Simulation summary

With DFT-HSE06, we obtain for In7AsSb6 [R3m, no. 160] a D(E) averaged from about 0.4 eV below to about 0.4 eV above EF of 0.055 states/eV per atom.